Computed values

| Formula | Space group | System | Method | Remark | Result |
|---|---|---|---|---|---|
| gas-phase dissociative electron attachment e⁻ + BMe2(OH) → BMe(OH)⁻ + CH3 | - | - | PBE0-D3(BJ)//ωB97X-D3(BJ) | not checked against measurements | 0 K thermochemical limit for the reaction 4.29 eV |
| wurtzite ZnO | P63mc | N on O's site next to interstitial Zn, charge +2, spin 1/2, about C1 symmetry, nucleus: Zn with 3 O at 1.91 to 2.00 Å and 1 N at 2.20 Å, 2.2 Å from the atom with the most spin | HSE06 hybrid DFT | the isotropic part lacks core polarization | ⁶⁷Zn Fermi contact parameter a -21.1 MHz; axial component (A∥ − A_iso)/2 of the ⁶⁷Zn hyperfine tensor 4.68 MHz |
| the gas-phase dissociative electron attachment e⁻ + Hf(vinyl)4 → Hf(vinyl)3 + C2H3⁻ | - | - | r²SCAN-D4//ωB97X-D3(BJ) | not checked against measurements | 0 K thermochemical limit for the reaction 3.00 eV |
| monoclinic (P21/c) HfO2 with In on 6.25% of the cation sites and compensating vacancies on 1.56% of the O sites | - | clamped to the polar phase's (001) plane at +2% biaxial strain, in its own lowest orientation, one quasi-random Hf30In2O63 cell | DFT-LDA | not checked against measurements | mean strain-clamped static permittivity, electronic plus ionic 17.1; εr,⊥ (static, clamped), long axis and twofold axis in the film's plane 19.4; direction-averaged optical permittivity 4.92; smallest principal component of the clamped static dielectric tensor 14.4; middle principal static relative permittivity at fixed strain 17.5; maximum principal static dielectric constant, strain-clamped 19.4 |
| ferroelectric Pca2_1 Hf₀.₅Zr₀.₅O₂(001) film sandwiched between O-terminated RuO₂(100) electrodes under short-circuit conditions | - | 4 cation planes thick, ordered alloy, rutile RuO2 strained to fit the film, abrupt single-domain model, polarization counted from cubic fluorite, polarity named as it started, at the interface that the polarization points toward | r²SCAN+rVV10 | not checked against measurements; the film distorted out of its phase; the film reconstructed here | 2D density of Zr(film)···Ru(electrode) close contacts 7.6 per nm²; shortest Zr(film)–Ru(electrode) distance 2.96 Å; avg. contact length, film Zr to electrode Ru 3.27 Å |
| surface-hydroxylated m-HfO₂(1̄11) (2.3 OH_t and 2.3 OH_br per nm²) | - | F atom (bonded to C; one of 3 alike) of intact adsorbed CF3COOH, coverage 0.76 per nm² | r²SCAN ΔSCF on r²SCAN+rVV10 geometries | its lab check passed, but had no case like this; at best metastable, as a reacted form is lower; a bond of the surface opens | fluorine 1s ionisation energy referred to the adsorbate-free surface's vacuum level after calibration against a single measured line 692.68 eV |
| reaction Al(CH₃)₂ClI* + TiI₃* → Ti(CH₃)I₃* + Al(CH₃)ClI* on the Al-terminated Al₃Ti(110) surface | - | - | optB88-vdW//rev-vdW-DF2 | this method puts whole depositions too far uphill | energy of reaction with all species adsorbed separately -0.29 eV |
| α-cristobalite SiO₂(101) at a single-silanol coverage of 4.9 groups/nm² | - | etch step (*O)3Si(CF3) + HF(g) → (*O)3SiF + CHF3(g) (HF replacing CF3), 1.63 nm² cell | HSE06-D3(BJ)//r²SCAN+rVV10 with a CCSD(T) cluster correction | r2SCAN+rVV10 missed its lab check on barriers | activation energy from the adsorbed state 2.71 eV; ETS (relative to separated reactants) 2.05 eV; reverse activation energy relative to the adsorbed products 4.20 eV |
| the aqueous cleavage of the Ti-N bond of Ti(OH)3-NH2 (a cluster model of the oxidised surface of a nitride of Ti) by F⁻ | - | 3 further explicit waters, etchant at 1 mol/L, a path on which the metal first binds the new group | PBE0-D3(BJ)/SMD//B3LYP-D4 | this method missed its lab check; the metal has fewer neighbors than in many solids, so may react far more easily than its film; the metal may hold too few waters; ωB97M-V's barriers on metals are below measured ones | free energy of activation ΔG_act (25 °C, max. rise from reactants or any prior minimum) 25.5 kJ mol⁻¹; log10 of the per-bond transition state theory rate in s⁻¹ at 25 °C in 1 M etchant 8.3 |
| MgZn2-type CdCu₂ | - | r2SCAN structure | r²SCAN + spin-orbit coupling | - | a-axis ρ₀λ figure of merit in the constant-mean-free-path approximation 8.97 ×10⁻¹⁶ Ω m²; product of bulk resistivity and electron mean free path for current along c, with constant mean free path 10.9 ×10⁻¹⁶ Ω m²; resistivity-mean free path product ρλ in the constant-λ approximation (from the orientationally averaged conductivity) 9.54 ×10⁻¹⁶ Ω m² |
| amorphous In-Ga-Zn-O (In:Ga:Zn = 1:3:2) | - | Zn atom (bonded to 5 O; 3.39 Å from the defect) at an O vacancy (charge 0; the missing O was bonded to 1 In and 3 Ga; nearest metals Ga at 1.4 Å, Ga at 1.5 Å, Ga at 2.4 Å, In at 2.4 Å and Ga at 3.2 Å) | r2SCAN meta-GGA | such values missed their lab check; a learned potential made the glass | ⁶⁷Zn quadrupole coupling constant (C_Q) -17.4 MHz; electric-field-gradient (EFG) asymmetry η 0.39 |
| gas-phase dissociation SnEt3Cl⁻ → SnEt3 + Cl⁻ | - | - | ωB97M-V//ωB97X-D3(BJ) | not checked against measurements | E_diss at 0 K 0.91 eV |
| gas-phase dipolar dissociation e⁻ + MoH(CO)₂ → MoH(CO)⁻ + CO⁺ + e⁻ | - | - | PBE0-D3(BJ)//ωB97X-D3(BJ) | not checked against measurements; a ground state's spin is unsure | 0 K thermochemical limit for the reaction 14.80 eV |
| amorphous oxide of Ga and Zn in the atomic ratio 1:5 | - | Zn atom (bonded to 4 O; 3.47 Å from the defect) at an O vacancy (charge +2; the missing O was bonded to 1 Ga and 3 Zn; nearest metals Zn at 2.1 Å, Zn at 2.2 Å, Zn at 2.3 Å, Ga at 2.4 Å and Zn at 3.5 Å) | HSE06 on r²SCAN geometries | such values missed their lab check; a learned potential made the glass; includes a lasting rearrangement of the glass | ⁶⁷Zn quadrupole coupling constant (C_Q) 22.3 MHz |
| Pd₄Sc₅Si₆ | Immm, no. 71 | r2SCAN structure, axes a < b < c | GGA-PBEsol | - | areal ballistic conductance for transport normal to the (111) plane 0.258 ×10¹⁵ S/m² |
| hexagonal wurtzite GaN having Mg on 12.5% of its cation sites and compensating vacancies on 4.17% of its N sites | - | stress-free, one quasi-random Ga42Mg6N46 cell, single domain | r2SCAN meta-GGA | not checked against measurements | elastic stiffness constant C11 300 GPa; elastic stiffness constant C12 117 GPa; elastic stiffness constant C13 91 GPa; elastic stiffness constant C33 318 GPa; elastic stiffness constant C44 80 GPa |
| an isolated pair of neutral Y and I atoms | - | lowest electronic state found, positive if the I end is positive | scalar-relativistic r²SCAN | - | dipole moment μ at an interatomic distance of 2.4 Å -1.51 D |
| aqueous conversion of C6H9NO6 (singlet, protonated at amine N and carboxyl O ×2) to C6H9NO6 (singlet, closed by a hydrogen bond from an acidic OH to another of its oxygens, protonated at carboxyl O ×3) | - | ligand, in any protonation state: nitrilotriacetate | r²SCAN-D4/SMD//B3LYP-D4 with no outer waters | not checked against measurements | ΔG⦵ at 25 °C 4.7 kJ mol⁻¹ |
| dissociation of adsorbed Al(CH₃)₃Br into adsorbed Al(CH₃)₃ and Br on the Al/Sc-terminated Al₃Sc(111) surface | - | - | rev-vdW-DF2 | this method puts whole depositions too far uphill; an adsorbate has partly split | energy of reaction with all species adsorbed separately -0.41 eV |
| bare Ru(0001) surface | - | (cyclopentadienyl)tris(dimethylamido)hafnium adsorbed on a full inhibitor layer of benzaldehyde (bound by benzaldehyde → C7H5O* + ½ H2; 2.5 per nm²), 1.57 nm² cell | r²SCAN+rVV10 | not checked against measurements | energy of molecular adsorption, with negative values meaning bound -1.02 eV |
| Si-terminated TaSi₂(101̄2) with an adlayer of F atoms | - | 1.53 nm² cell | optB88-vdW//rev-vdW-DF2 | not checked against measurements; the surface itself rearranges | integral formation energy per adsorbate at 9.8 nm⁻², referred to gaseous F₂ -4.00 eV; integral formation energy per adsorbate at 11.8 nm⁻², referred to gaseous F₂ -3.94 eV |
| the aqueous conversion of [Cd(H2O)7]²⁺ (capped trigonal prismatic, singlet) to [Cd(H2O)6]²⁺ (octahedral, singlet) | - | balanced by liquid water | ωB97M-V/SMD//B3LYP-D4 with 12 explicit outer waters and a learned potential's vibrations | not checked against measurements; unsure by about 10 kJ/mol | ΔG⦵ at 25 °C 0.0 kJ mol⁻¹ |
| amorphous In-Ga oxide (In:Ga = 1:1) | - | In atom (bonded to 6 O at 2.06 to 2.40 Å), defect-free, quenched sample 2 | LAK on r²SCAN geometries | such values missed their lab check, which had only other elements; a learned potential made the glass | ¹¹⁵In quadrupolar coupling constant C_Q 250 MHz |
| amorphous InGaZnO4 | - | Ga atom (with a share of the trapped electrons; neighbours O at 1.88, 1.99, 2.09 and 2.11 Å; nearest metal Zn at 2.41 Å; 4.67 Å from the defect) at interstitial H (charge -1; as a hydroxyl; nearest metals Zn at 2.5 Å, Zn at 2.6 Å, In at 2.6 Å, In at 2.8 Å and Ga at 2.9 Å) | r2SCAN meta-GGA | a learned potential made the glass; metals trap two of the electrons, and in HSE06 such forms are almost never as stable as charge +1; includes a lasting rearrangement of the glass | number of s electrons gained within the atom's sphere on introducing the defect 0.12 |
| amorphous In-Ga-Zn-O (In:Ga:Zn = 1:1:4) | - | O atom (bonded to 3 In and 1 Zn; 3.82 Å from the defect) at interstitial H (charge +1; as a hydroxyl; nearest metals Zn at 2.5 Å, Zn at 2.5 Å, In at 2.6 Å, Zn at 2.7 Å and In at 2.7 Å) | r2SCAN meta-GGA | such values missed their lab check; a learned potential made the glass; includes a lasting rearrangement of the glass | nuclear quadrupole coupling constant C_Q of ¹⁷O 2.52 MHz; electric-field-gradient (EFG) asymmetry η 0.41 |
| gas-phase dipolar dissociation e⁻ + FeBr(CO)₂ → FeBr(CO)⁻ + CO⁺ + e⁻ | - | - | B2GP-PLYP-D3(BJ)//ωB97X-D3(BJ) | not checked against measurements; a ground state's spin is unsure; spin-contaminated | 0 K thermochemical limit for the reaction 13.49 eV |
| wurtzite Al₀.₇₅Sc₀.₂₅N doped with 8.33% Y on the cation sites | - | (0001) film at -2% biaxial strain, one quasi-random Al32Sc12Y4N48 cell, lowest unconstrained path found for polarization reversal in 48 formula units | HSE06 on r²SCAN+rVV10 geometries | - | calculated E_gap (at the transition state) 4.21 eV |
| AgPPd₅ | P4/mmm, no. 123 | - | RPBE + Boltzmann transport | the same calculation in r2SCAN missed its lab check | ρa(295 K), phonon-limited 10.3 μΩ-cm; phonon-limited electrical resistivity along c at 295 K 13.2 μΩ-cm; average electrical resistivity over crystal directions at 295 K, phonon scattering only 11.1 μΩ-cm |
| δ-Ni₃Sb | - | r2SCAN structure, axes a < c < b | LAK + Boltzmann transport with a constant mean free path | the same calculation in r2SCAN missed its lab check | apparent carrier concentration from the magnitude of the mean Hall coefficient at 295 K 32.8 ×10²² cm⁻³; Hall mobility per nanometre of carrier mean free path (T = 295 K) 0.222 cm²/Vs |
| Al₂O₃ (amorphous, 7.2 surface OH per nm²) | - | O atom (bonded to H and C, and to Al of the surface) of intact adsorbed MeOH, coverage 0.90 per nm² | HSE06 ΔSCF on r²SCAN+rVV10 geometries | not checked against measurements; one small patch, and a learned potential made the glass; the surface is metastable, as it has a lower form | O 1s core-electron binding energy shift (ΔCEBE) relative to O bonded to H and C in an isolated methanol molecule 0.82 eV |
| 6.25 cat.% Mo-doped tetragonal ZrO₂ (P42/nmc) with compensating vacancies on 3.12% of cation sites | - | stress-free, one quasi-random Zr29Mo2O64 cell | r2SCAN meta-GGA | not checked against measurements; the tetragonal cell is distorted, and is tetragonal only on average | direction-averaged optical permittivity 5.11 |
| Al adatom on a CsCl-type RhAl(211) surface terminated by both Al and Rh atoms | - | ideal cut | r²SCAN + transition-state theory with r²SCAN vibrations | this method missed its lab check on pure metals' adatoms; this ideal face wouldn't be stable in equilibrium | log10 of the surface-defect hopping diffusivity in cm²/s at 300 °C, transverse to [011̄] -14.2 |